Computed values

Within MACE-MPA-0 (machine-learned potential), Ti2Nb5 (R-3m) is found to have a shear modulus (Hill average) of 17.67 GPa, a Young's modulus (Hill average) of 50.87 GPa, an elastic constant C11 of 159.2 GPa, an elastic constant C12 of 129.6 GPa, an elastic constant C13 of 131.0 GPa and an elastic constant C33 of 158.4 GPa.
Ba2Mn2Ni2Sb3As (C2) was studied in SevenNet-l3i5 (machine-learned potential), where its shear modulus (Hill average) equals 15.79 GPa, its Young's modulus (Hill average) equals 42.83 GPa, its highest zone-centre vibration of the computed cell equals 209.8 cm⁻¹, its Poisson's ratio (Hill average) equals 0.356, its longitudinal speed of sound in a polycrystal equals 3.283 km/s and its transverse speed of sound in a polycrystal equals 1.551 km/s.
Ta3NbRu2 (Amm2) was studied in MACE-MPA-0 (machine-learned potential), where its shear modulus (Hill average) equals 73.97 GPa, its Young's modulus (Hill average) equals 202.9 GPa, its highest zone-centre vibration of the computed cell equals 223.0 cm⁻¹, its energy of mixing from Ta2Ru and Nb2Ru in the I4/mmm structure equals -5.595 meV/atom, its Poisson's ratio (Hill average) equals 0.372 and its longitudinal speed of sound in a polycrystal equals 5.093 km/s.
Within SevenNet-l3i5 (machine-learned potential), orthorhombic TiCuAl4 (Amm2) is found to have a shear modulus (Hill average) of 24.23 GPa, a Young's modulus (Hill average) of 67.21 GPa, a Poisson's ratio (Hill average) of 0.387, a longitudinal speed of sound in a polycrystal of 5.730 km/s, a transverse speed of sound in a polycrystal of 2.464 km/s and an elastic Debye temperature of 334.6 K.
monoclinic BaSrAuO2I (C2/m) was studied in DFT-PBEsol, where its shear modulus (Hill average) equals 15.73 GPa, its Young's modulus (Hill average) equals 42.32 GPa, its highest zone-centre vibration of the computed cell equals 586.9 cm⁻¹, its energy of mixing from Ba2AuO2I and Sr2AuO2I in the R-3m structure equals 4.868 meV/atom, its Poisson's ratio (Hill average) equals 0.345 and its longitudinal speed of sound in a polycrystal equals 3.272 km/s.
Within PET-OMat-S+D3(BJ) (machine-learned potential), monoclinic SbAsSSe2 (C2/m) is found to have a shear modulus (Hill average) of 20.24 GPa, a Young's modulus (Hill average) of 51.32 GPa, a highest zone-centre vibration of the computed cell of 255.1 cm⁻¹ and a Poisson's ratio (Hill average) of 0.268.
Within PET-MAD-S 1.6 (machine-learned potential), cubic ScCuPb (F-43m) is found to have a shear modulus (Hill average) of 44.24 GPa, a Young's modulus (Hill average) of 111.5 GPa, an elastic constant C11 of 131.2 GPa, an elastic constant C12 of 50.95 GPa, an elastic constant C44 of 47.23 GPa and a Poisson's ratio (Hill average) of 0.261.
Within PET-OMAD-S (machine-learned potential), orthorhombic LaPtPdAu (Pmmm) is found to have a shear modulus (Hill average) of 25.39 GPa, a Young's modulus (Hill average) of 71.26 GPa, a Poisson's ratio (Hill average) of 0.403, a longitudinal speed of sound in a polycrystal of 3.364 km/s, a transverse speed of sound in a polycrystal of 1.355 km/s and an elastic Debye temperature of 170.8 K.